Computed values

- BiLaTe (100) in Pnma, No. 62, d_slab = 4.0 Å: MS1 (remark: doubtful: it includes the strain energy of another functional's geometry) surface energy γ 0.8 J/m^2
- CoIrTa (10-10) in P6_3/mmc, No. 194, d_slab = 7.3 Å: HISS+SOC (remark: doubtful: it includes the strain energy of another functional's geometry) surface energy γ 2.8 J/m^2
- FeScC2 (100) in P4/nmm, No. 129, d_slab = 6.6 Å: SevenNet-0 (machine-learned potential) surface energy γ 1.8 J/m^2
- In2S3 in R-3c, (10-10) surface, 3.8 Å film: DFT-r2SCAN surface energy γ 0.2 J/m^2
- Pt2Ca2Ge (100) in Fdd2, No. 43, d_slab = 7.3 Å: MACE-MPA-0 (machine-learned potential) surface energy γ 1.0 J/m^2
- PbCuF4 in C2/m, (010) surface, 5.7 Å film: LDA+U (remark: doubtful: it includes the strain energy of another functional's geometry) surface energy γ 0.6 J/m^2
- Zn6Ca5Sr (100) in Cmmm, No. 65, d_slab = 7.8 Å: DFT-HSE06 (remark: doubtful: it includes the strain energy of another functional's geometry) surface energy γ 0.7 J/m^2
- Mo4WNb (010) in Cmm2, No. 35, d_slab = 6.7 Å: r²SCAN+SOC (remark: doubtful: it includes the strain energy of another functional's geometry) surface energy γ 3.1 J/m^2
- UTcC2 in Pnma, (001) surface, 16.4 Å film: SevenNet-0 (machine-learned potential) surface energy γ 2.1 J/m^2
- CdPb2SeTe2 (100) in C2/m, No. 12, d_slab = 13.0 Å: DFT (LDA) (remark: doubtful: it includes the strain energy of another functional's geometry) surface energy γ 0.5 J/m^2
- Bi2Rh2Sr (010) in P2_1/m, No. 11, d_slab = 9.5 Å: PET-OMAD-S (machine-learned potential) surface energy γ 0.6 J/m^2
- MoTa5 (010) in Cmmm, No. 65, d_slab = 13.8 Å: DFT-r2SCAN surface energy γ 2.7 J/m^2
- Bi2ScCa (10-10) in R-3m, No. 166, d_slab = 12.2 Å: DFT-r2SCAN surface energy γ 0.8 J/m^2
- CuAu3Mg2 (010) in Cmmm, No. 65, d_slab = 13.4 Å: PET-MAD-S 1.6 (machine-learned potential) surface energy γ 1.0 J/m^2
- AlFe5Si4 (101) in P4/mmm, No. 123, d_slab = 10.8 Å: DFT-r2SCAN (remark: doubtful: it includes the strain energy of another functional's geometry) surface energy γ 2.7 J/m^2
- TaPt2Ni in Pmmn, (100) surface, 11.0 Å film: optB86b-vdW (remark: doubtful: it includes the strain energy of another functional's geometry) surface energy γ 2.4 J/m^2
- GaAuSe2 (100) in Pna2_1, No. 33, d_slab = 10.1 Å: DFT-PBEsol surface energy γ 0.2 J/m^2
- VCdO3 (100) in Pnma, No. 62, d_slab = 21.4 Å: DFT-r2SCAN surface energy γ 0.8 J/m^2
- InCuO3 (11-20) in R3m, No. 160, d_slab = 6.8 Å: r²SCAN+D4 (remark: doubtful: the reference from which the result counts may be unsound) surface energy γ 1.2 J/m^2
- Bi2O2Se (100) in C2/c, No. 15, d_slab = 12.4 Å: SevenNet-l3i5+D3(BJ) (machine-learned potential) surface energy γ 0.5 J/m^2
- BiCa2S (11-20) in R-3m, No. 166, d_slab = 6.0 Å: DFT-r2SCAN surface energy γ 0.8 J/m^2
- ZnTe (10-10) in P6_3mc, No. 186, d_slab = 3.7 Å: PET-OMat-S+D3(BJ) (machine-learned potential) surface energy γ 0.4 J/m^2 [measured: ZnTe (F-43m): surface energy 0.56 J/m² ((110) face, fracture energy, fracture experiments)]
- BiSnIn3 (100) in C2/m, No. 12, d_slab = 11.4 Å: DFT-PBEsol surface energy γ 0.4 J/m^2
- CaSr5O6 (010) in C2/m, No. 12, d_slab = 5.4 Å: r²SCAN+D3(BJ) surface energy γ 1.6 J/m^2
- MoV (110) in Pm-3m, No. 221, d_slab = 8.6 Å: DFT (LDA) (remark: doubtful: it includes the strain energy of another functional's geometry) surface energy γ 3.2 J/m^2
- Ta3AsP2 (11-20) in P-6m2, No. 187, d_slab = 5.0 Å: DFT-PBEsol surface energy γ 2.4 J/m^2
- AgPdPtB (11-20) in R3m, No. 160, d_slab = 6.1 Å: BLYP (remark: doubtful: it includes the strain energy of another functional's geometry) surface energy γ 0.9 J/m^2
- Ni3Pt2Co2 (001) in I4/mmm, No. 139, d_slab = 12.2 Å: DFT-PBEsol surface energy γ 1.9 J/m^2
- HgZnTe2 in Pna21, (100) surface, 3.8 Å film: vdW-DF-C09 (remark: doubtful: it includes the strain energy of another functional's geometry) surface energy γ 0.4 J/m^2
- PtCo2Ir (11-20) in R-3m, No. 166, d_slab = 6.6 Å: SOGGA (remark: doubtful: it includes the strain energy of another functional's geometry) surface energy γ 2.8 J/m^2
- HfSc5N6 (010) in C2/m, No. 12, d_slab = 9.5 Å: HSE03 (remark: doubtful: it includes the strain energy of another functional's geometry) surface energy γ 2.9 J/m^2
- AlCu2Ni (100) in I-4m2, No. 119, d_slab = 5.4 Å: MS-PBEl (remark: doubtful: it includes the strain energy of another functional's geometry) surface energy γ 1.9 J/m^2